{"compound": "wurtzite AlN", "space_group": "P63mc", "system": "B on Al's site next to Be on Al's site, charge 0, C1 symmetry, atom: the defect's B, with 4 N as neighbours", "method": "r2SCAN", "on-site force constant (stiffest axis, with all other atoms held) [eV/Å²]": 19.6, "on-site force constant (middle axis, with all other atoms held) [eV/Å²]": 16.5, "on-site force constant (softest axis, with all other atoms held) [eV/Å²]": 12.6}
{"compound": "amorphous oxide with a metal composition of In:Ga:Zn = 5:1:6", "system": "Zn atom (bonded to 5 O at 2.02 to 2.35 Å), undefected host, quenched structure no. 5", "method": "r2SCAN", "remark": "such values missed their lab check; a learned potential made the glass; the sign means little, as η is near 1", "quadrupole coupling C_Q of ⁶⁷Zn [MHz]": -13.8, "field-gradient asymmetry η": 0.99}
{"compound": "amorphous La2Si2O7", "system": "reaction Si-O + NH3 → Si-NH2 + H-O of one molecule with one Si-O bond, at one 1.64 Å bond picked for a low product, with the attacked Si bonded to 4 O, and the leaving O to 1 Si and 2 La at angles of 86° and 165° to the bond", "method": "PBE0-D3(BJ) on r2SCAN+rVV10 geometries", "remark": "not checked against measurements; a learned potential made the glass; other bonds change too; the search is unsure in glasses with a metal", "energy of the molecule beside the bond before it reacts (relative to the free gas and the empty glass) [eV]": -1.15}
{"compound": "the reaction chd* → cyclo[CH2CHCHCHCHCH]* + H* on Ru(0001) precovered with 11.8 H per nm²", "system": "1.02 nm² cell, chd: 1,3-cyclohexadiene", "method": "harmonic transition-state theory on r2SCAN+rVV10//rev-vdW-DF2", "remark": "the same calculation in rev-vdW-DF2 missed its lab check on clean surfaces' barriers; may be too fast, as any rise to the separated fragments isn't counted", "log10 of the forward rate constant in s⁻¹ (200 °C)": 11.7, "log10 of the forward rate constant in s⁻¹ (300 °C)": 11.9, "log10 of the forward rate constant in s⁻¹ (400 °C)": 12.1}